compound; space group; method; principal EFG component V_zz at the Au site [×10²¹ V/m²]; electric field gradient asymmetry η at the gold nucleus
monoclinic Ba4CuAu; P2_1/c; r²SCAN; -4.61; 0.44